the reaction CH3C(C)NH2* → CH3C(C)NH* + H* on Rh(111); RPBE//rev-vdW-DF2; activation barrier from the adsorbed reactant: 1.07 eV
dissociation of adsorbed CH2CH(CH)O into adsorbed CH2CH(C)O and H on Mo(111); optB88-vdW//rev-vdW-DF2 (remark: the same calculation in rev-vdW-DF2 missed its lab check); activation barrier from the adsorbed reactant: 0.34 eV
Al(CH2CHCH2)(CH3)2* dissociation into Al(CH3)2* and CH2CHCH2* on the Al/Ni-terminated NiAl(110) surface; r2SCAN+rVV10//rev-vdW-DF2 (remark: the same calculation in rev-vdW-DF2 missed its lab check; the saddle has no imaginary mode on a rigid slab); activation barrier from the adsorbed reactant: 0.47 eV; energy of the transition state relative to the gas-phase reactant: -1.15 eV
decomposition of adsorbed Ru(CO)2 to adsorbed Ru(CO) and adsorbed CO on the Ru(0001) surface; r2SCAN+rVV10//rev-vdW-DF2 (remark: the same calculation in rev-vdW-DF2 missed its lab check); activation barrier from the adsorbed reactant: 0.51 eV